Compound	Symmetry	Theory	Result
Rh4Si3P	Pm	r²SCAN	elastic tensor component C44 120 GPa; elastic tensor component C55 111 GPa; elastic tensor component C66 86.2 GPa; elastic tensor component C15 7.7 GPa; elastic tensor component C25 3.0 GPa; elastic tensor component C35 2.9 GPa
Cu6Ni6Sr	Immm	r²SCAN	absorption cross section per particle volume (C_abs/V) for a small sphere immersed in water, 400 to 700 nm 18 μm²/μm³; absorption cross section per particle volume (C_abs/V) for a small sphere immersed in water, 700 to 1350 nm 5.1 μm²/μm³